DFT results

[r2SCAN] aminated monoclinic HfO2(001), with 3.8 bridging NH2 and 3.8 bridging OH per nm², then modified (NH2 replaced by Br: 0.9 per nm²), recoil ejection of Br from the surface, kick along the outward normal to the Br atom, which has 1 Br-Hf bond to the surface and lies 0.19 Å below the highest atom, 1.06 nm² cell at 0 K (remark: not checked against measurements): frozen-atom removal energy (to take neutral Br far away with every atom frozen) = 5.04 eV
[RPBE on r2SCAN geometries] H-covered Si(110) (one H on each first-layer Si) after incorporating 3.2 HF units per nm² of surface, recoil ejection of SiH2F from the surface, kick along the outward normal to the group SiH2F as a whole, which has 1 Si-Si bond to the surface and whose Si lies 0.95 Å below the highest atom, 1.25 nm² cell at 0 K (remark: the same calculation in r2SCAN missed its lab check on differences between elements' cohesive energies): frozen-atom removal energy (to take neutral SiH2F far away with every atom frozen) = 2.65 eV